Crystal  Space group  System  Theory  Remark  Result
tin silicide SnSi5  P-3m1  substitutional phosphorus impurity at the silicon site (P_Si) (site 3 of 5), x_P = 10%  r²SCAN  -  D(E) averaged from about 0.4 eV below to about 0.4 eV above E_F 0.126 states/eV per atom
Mn2NH  R-3m  neutral hydrogen vacancy defect (Vac_H), supercell of 28 atoms  GGA-PBE  -  D(E) averaged from about 0.4 eV below to about 0.4 eV above E_F 0.574 states/eV per atom; spin polarization ratio near the Fermi energy -7.75 %; net μ_spin per cell 26 μB; maximum site-projected spin moment 1.744 μB
hafnium tantalum carbide HfTa2C3  Immm  -  r²SCAN  -  D(E) averaged from about 0.4 eV below to about 0.4 eV above E_F 0.263 states/eV per atom
Ti6CN5  P-1  neutral titanium vacancy defect (Vac_Ti) (next to 6 N), supercell of 24 atoms  GGA-PBEsol  -  D(E) averaged from about 0.4 eV below to about 0.4 eV above E_F 0.304 states/eV per atom
Sn3Si  Cm  -  GGA-PBE  -  D(E) averaged from about 0.4 eV below to about 0.4 eV above E_F 0.112 states/eV per atom
Cs2TaCl6  I4/mmm  -  MS2  doubtful: the average over energy may be far from the value at the Fermi level itself, and can even change the other way  D(E) averaged from about 0.4 eV below to about 0.4 eV above E_F 0.560 states/eV per atom
CaAg intermetallic  Cmcm  neutral calcium vacancy defect (Vac_Ca), supercell of 24 atoms  GGA-PBEsol  -  D(E) averaged from about 0.4 eV below to about 0.4 eV above E_F 0.515 states/eV per atom
nickel zinc selenide NiZnSe2  R-3m  substitutional gallium impurity at the zinc site (Ga_Zn), -1.6% (0001) biaxial strain ({111} of the parent cubic lattice), 1 out of 7 replaced  r²SCAN  -  D(E) averaged from about 0.4 eV below to about 0.4 eV above E_F 0.605 states/eV per atom
ordered Zr0.5Ti0.5N  Pm  -  PW91  -  D(E) averaged from about 0.4 eV below to about 0.4 eV above E_F 0.412 states/eV per atom
NbTiCN  P4/mmm  neutral nitrogen on the carbon site (N_C), supercell of 32 atoms  r²SCAN  -  D(E) averaged from about 0.4 eV below to about 0.4 eV above E_F 0.376 states/eV per atom
LaIrSi3  I4mm  Al substituting for Si (5-fold site), 16.7% Al  LDA  -  D(E) averaged from about 0.4 eV below to about 0.4 eV above E_F 0.332 states/eV per atom
ZrHfCN  P3m1  substitutional tungsten impurity at the zirconium site (W_Zr), x_W = 11.1%  r²SCAN  -  D(E) averaged from about 0.4 eV below to about 0.4 eV above E_F 0.283 states/eV per atom
Ti2SiGe  Pmmm  Ga substituting for Si, 25% Ga  BLYP  -  D(E) averaged from about 0.4 eV below to about 0.4 eV above E_F 0.600 states/eV per atom
ordered Sn0.1Si0.4Ge0.5  Cm  neutral germanium vacancy defect (Vac_Ge) (site 4 of 5), supercell of 30 atoms  GFN1-xTB (tight binding)  -  D(E) averaged from about 0.4 eV below to about 0.4 eV above E_F 0.322 states/eV per atom
B1 aluminium arsenide  -  -  r2SCAN+D3(BJ)  -  D(E) averaged from about 0.4 eV below to about 0.4 eV above E_F 0.323 states/eV per atom
hafnium zirconium titanium nitride HfZrTiN3  P3m1  neutral titanium on the hafnium site (Ti_Hf), supercell of 24 atoms  optB88-vdW  -  D(E) averaged from about 0.4 eV below to about 0.4 eV above E_F 0.380 states/eV per atom